DFT results

TlGaCl5F (P1); rev-vdW-DF2 (remark: doubtful: it includes the strain energy of another functional's geometry); mixing enthalpy with respect to R3̄ TlGaF₆ and R3̄ TlGaCl₆ 24.41 meV/atom